Simulation summary

The etch step (*O)3Si(OH) + H3PO4(g) → (*O)2Si(OH)(OPO(OH)2) + *OH (H3PO4 breaking the Si-O back bond) on α-cristobalite SiO2(101) with 4.9 single silanols per nm² (1.63 nm² cell) was studied in transition-state theory on RPBE//r2SCAN+rVV10 (remark: r2SCAN+rVV10 missed its lab check on barriers), where its log10 of the rate of crossing the barrier in s⁻¹ (from the gas at 1 Torr, per free site, 250 °C) equals -12.0, its log10 of the rate of crossing the barrier in s⁻¹ (from the gas at 1 Torr, per free site, 600 °C) equals -7.4, its log10 of the rate constant of crossing the barrier in s⁻¹ (from the adsorbed state, 25 °C) equals -17.0, its log10 of the rate constant of crossing the barrier in s⁻¹ (from the adsorbed state, 250 °C) equals -4.5 and its log10 of the rate constant of crossing the barrier in s⁻¹ (from the adsorbed state, 600 °C) equals 2.2.

Within HSE, wurtzite GaN alloyed with Sc at 50% of the cation sites (zero stress, one Ga24Sc24N48 special quasirandom structure (SQS), single-domain) (remark: not checked against measurements) is found to have an elastic constant C11 of 271 GPa, an elastic constant C12 of 145 GPa, an elastic constant C13 of 128 GPa, an elastic constant C33 of 161 GPa and an elastic constant C44 of 84 GPa.

Within RPBE ΔSCF on r2SCAN+rVV10 geometries, a surface Cu atom (bonded to H and 9 Cu, and to Si of the adsorbate; level with the adsorbate-free surface's top heavy atom; one of 2 alike) beside intact adsorbed Si2H6 on adsorbate-free Cu (111) facet (surface coverage 1.14 nm⁻²) (remark: its lab check passed, but had no case like this; partly dissociated, with a bond stretched by over 18%; at best metastable, as a reacted form is lower) is found to have a core-level Cu 2p3/2 binding energy (from the Fermi level, calibrated to one measured line) of 933.23 eV and a core-level Cu 2p3/2 binding-energy shift (relative to the substrate's own line) of 0.42 eV.

Within r2SCAN on r2SCAN+rVV10 geometries, the reaction Si-H + HCl → Si-Cl + H2 of one molecule with one Si-H bond in amorphous hydrogenated silicon carbonitride (a-SiCN:H) containing 39 at.% hydrogen (Si36N22C28H54 model) (lowest obtained in a survey of bonds of the same type) (remark: barely checked against measurements; the glass is a bond-switching model; probably about 0.2 eV too low, to judge by coupled cluster on molecules) is found to have a transition-state energy (relative to the free gas and the empty glass) of 0.89 eV.

a single platinum adatom on one pseudomorphic layer of Pt on Ru(0001) was studied in transition-state theory on RPBE with r2SCAN+rVV10's prefactor (remark: not checked against measurements; the added element's arrangement is assumed), where its rate per path of hopping in the easiest direction (25 °C) equals 2.5e+09 s⁻¹, its rate per path of hopping in the easiest direction (100 °C) equals 9.1e+09 s⁻¹ and its rate per path of hopping in the easiest direction (250 °C) equals 3.9e+10 s⁻¹.

a (111)-oriented SrTiO3/LaAlO3 perovskite superlattice (3/1 cation-layer repeat, stress σ = 0, SG P1, axes apc ≤ bpc ≤ cpc) was studied in PBEsol on r2SCAN+rVV10 geometries (remark: this method missed its lab check), where its optical permittivity along a equals 5.66, its optical permittivity along b equals 5.68 and its optical permittivity along c equals 5.69.

A Ga substitutional on Al in α-aluminum oxide (R-3c, No. 167) (q = +1, S = 1/2, approximately C1 symmetry) was studied in PBEsol on HSE06 geometries, where its net spin on all the Al atoms equals -0.01 electrons, its net spin on all the Ga atoms equals 0.00 electrons and its net spin on all the O atoms equals 1.00 electrons.

One impact of a neutral 25 eV Ar atom on rearranged a-Si3N4 slab with NH2 and NH species (0° off-normal, 0 K slab, initial line of flight 1.12 Å from N (z = 4.2 Å) and 0.41 Å from Si (z = 5.2 Å), depth z positive into the slab from the outermost host atom) was studied in r2SCAN molecular dynamics (remark: one trajectory, not a mean; a learned potential made the glass), where its depth of the projectile (at 1.2 fs) equals -1.05 Å, its depth of the projectile (at 7.1 fs) equals -0.40 Å, its depth of the projectile (at 13 fs) equals 0.25 Å, its depth of the projectile (at 19 fs) equals 0.90 Å, its depth of the projectile (at 25 fs) equals 1.54 Å and its depth of the projectile (at 31.1 fs) equals 2.19 Å.

Within rev-vdW-DF2//r2SCAN+rVV10, the etch step PF3(g) → F (on 2 Zn) + PF2 (on 1 O and 1 Zn) (PF3 breaking its P-F bond) on clean wurtzite ZnO(10-10) surface (1.34 nm² surface cell) (remark: not checked against measurements; the path starts from an adduct; the saddle covers only a later part of the step) is found to have an activation barrier (from the start of the path) of 0.05 eV and a transition-state energy (relative to the separated reactants) of -1.31 eV.

Within ωB97M-V//ωB97X-D3(BJ), gaseous GaMe2(C2H4) (name: (ethylene)dimethylgallium) (remark: not checked against measurements) is found to have an adiabatic ionization energy of 5.85 eV.

Within r²SCAN, a Sn substitutional on Ta in ferroelectric lithium tantalate is found to have a distance from the Sn atom to its nearest neighbour, O (charge +3) of 1.94 Å, a displacement of the Sn atom from the lattice site (charge +3) of 0.31 Å, a distance from the Sn atom to its nearest neighbour, O (charge 0) of 2.00 Å, a displacement of the Sn atom from the lattice site (charge 0) of 0.12 Å, a distance from the Sn atom to its nearest neighbour, O (charge -1) of 2.01 Å and a displacement of the Sn atom from the lattice site (charge -1) of 0.03 Å.

A Co atom (in C6H5CoO; bonded to 6 C, and to 3 W of the surface) of the adsorbed product of the step CoCp(CO)2 → Co(C5H5)(CO)* + CO* on adsorbate-free W (110) facet (surface coverage 0.88 nm⁻²) was studied in r2SCAN+rVV10 (remark: the product may have lower forms), where its shortest bond length Co-C equals 1.92 Å, its longest bond length Co-C equals 2.10 Å, its shortest bond length Co-W (to the surface) equals 2.45 Å, its longest bond length Co-W (to the surface) equals 3.01 Å and its height above the adsorbate-free surface's top heavy atom equals 1.9 Å.

gaseous acnac (name: the neutral radical of the 4-methylamino-3-penten-2-onato ligand) was studied in binary-encounter-Bethe (BEB) theory on Hartree-Fock orbitals with an ωB97M-V threshold, where its peak total electron-impact ionization cross section equals 16.5 Å².

C in an interstitial position in wurtzite aluminum nitride (P6_3mc, No. 186) (charge +3, spin 1/2, about C3v symmetry, nucleus: N with 4 Al at 1.85 to 1.92 Å, 4.54 Å from the atom with the most spin, mean of 3 alike) was studied in HSE (remark: this charge is never the stable one; a lower, rearranged state exists), where its net p spin on the atom (in its PAW sphere) equals 0.005 electrons.

Within r2SCAN+rVV10, the reaction Ge2H6(g) → GeH3* + GeH3* (dissociative adsorption) at the two atoms of one dimer (bare Si and bare Si) on Si(001)-(2×1) with spectator H adatoms and a single Sn atom buried directly below the reaction site (2.36 nm² surface cell) is found to have a zero-point correction to the adsorption energy before reaction of 0.01 eV and a zero-point correction to the reaction energy (from the separated reactants to the product) of 0.04 eV.

Within DD-RSH-CAM, Al on Ge's site in Ge4Se3S (P-1) (an ordered alloy, on the 2i site with 1 S + 2 Se neighbours at a mean 2.53 Å) is found to have a distance from the Al atom to its nearest neighbour, S (charge +1) of 2.27 Å, a displacement of the Al atom from the lattice site (charge +1) of 0.73 Å, a distance from the Al atom to its nearest neighbour, S (charge 0) of 2.33 Å, a displacement of the Al atom from the lattice site (charge 0) of 0.23 Å, a distance from the Al atom to its nearest neighbour, S (charge -1) of 2.38 Å and a displacement of the Al atom from the lattice site (charge -1) of 0.11 Å.

the (100) 180° DW in the tetragonal phase of PbTi0.667Zr0.333O3 (one randomly generated configuration with 180 sites) was studied in r2SCAN+rVV10, where its mean bond length of Pb (inside a domain) equals 2.719 Å, its mean bond length of Ti (inside a domain) equals 1.966 Å, its mean bond length of Zr (inside a domain) equals 2.103 Å, its mean bond length of Pb (at the wall) equals 2.812 Å, its mean bond length of Ti (at the wall) equals 1.989 Å and its mean bond length of Zr (at the wall) equals 2.103 Å.

Within r2SCAN with HSE06 band edges, a W substitutional on Ga in wurtzite gallium nitride (P6_3mc, No. 186) (remark: spin-orbit coupling matters here, and is left out; less sure for a partly filled d or f shell; an unsure finite-size correction; the host's gap may be too narrow) is found to have a transition level above valence band (+3/+2) of 1.51 eV and a transition level below conduction band (+3/+2) of 1.70 eV.

SiF3(Si(SiH3)3) + H2O → SiF3(OH) + SiH(SiH3)3 (in water) (undissociated solutes at 1 mol L⁻¹ in pure water, no explicit solvent molecules) was studied in LC-ωPBE-D3(BJ)/SMD//B3LYP-D4 (remark: checked against only a few measurements), where its Gibbs energy of reaction at 25 °C equals -92.0 kJ/mol.

Within harmonic transition-state theory on r2SCAN+rVV10//rev-vdW-DF2, the reaction SiCl* + H* → HCl* + Si* on Si-terminated TiSi(210) (axes b < c < a) (remark: the same calculation in rev-vdW-DF2 missed its lab check on barriers; only an estimate, as no saddle converged) is found to have a log10 of the forward rate constant in s⁻¹ (200 °C, per site at unit coverages) of -3.6, a log10 of the forward rate constant in s⁻¹ (300 °C, per site at unit coverages) of -0.7, a log10 of the forward rate constant in s⁻¹ (400 °C, per site at unit coverages) of 1.3 and a log10 of the backward rate constant in s⁻¹ (300 °C, per site at unit coverages) of 6.2.

Within HSE06 on r2SCAN geometries (VASP), boron replacing germanium at the intrinsic stacking fault on the (111) plane in Ge (germanium) (Fd-3m, No. 227) (net charge 0, dopant plus its carrier, as at high doping levels) (remark: not checked against measurements; the cell has little or no gap) is found to have a segregation energy (on the site nearest the fault plane, negative if bound) of 0.030 eV and a segregation energy (on the lowest site near the fault, negative if bound) of -0.016 eV.

An O atom (bonded to 1 In, 1 Ga and 2 Zn at 1.91 to 2.25 Å) in amorphous multicomponent oxide with In, Ga and Zn cations in a mole ratio of 1:2:1 (quenched sample no. 1, free of defects) was studied in LAK on r2SCAN geometries (remark: such values missed their lab check; a learned potential made the glass), where its quadrupole coupling C_Q of ¹⁷O equals 1.92 MHz.

Within transition-state theory on RPBE//r2SCAN+rVV10, the etch step *IrF + *F → IrF2(g) (the Ir is an adatom, and takes F from the terrace) on Ir(111) with 3.9 F per nm² on its terrace (1.02 nm² cell) (remark: not checked against measurements; a higher saddle may lie on the way; a structure isn't fully relaxed; the products lie above the transition state) is found to have a log10 of the rate constant of crossing the barrier in s⁻¹ (25 °C) of 1.6, a log10 of the rate constant of crossing the barrier in s⁻¹ (250 °C) of 6.2 and a log10 of the rate constant of crossing the barrier in s⁻¹ (600 °C) of 8.7.

the gas-phase dissociative ionization e⁻ + TaMeCl4 → TaMeCl3⁺ + Cl + 2 e⁻ was studied in r2SCAN-D4//ωB97X-D3(BJ) (remark: not checked against measurements), where its thermochemical threshold energy at 0 K equals 10.65 eV.